Within r²SCAN-D4/SMD//B3LYP-D4, the aqueous cleavage of the Si-O bond of Si(OH)3-OB(OH)2 (a cluster model of borosilicate glass) by HF (3 further explicit waters, etchant at 1 mol/L, associative path) (remark: this method missed its lab check; the change with temperature is unreliable) is found to have a log10 of the per-bond transition state theory rate in s⁻¹ at 80 °C in 1 M etchant of 3.2.